- Rb₂BaHf₄Ge₃O₁₆ [Cm, no. 8]: r2SCANh cell volume per atom 20.6 Å3/atom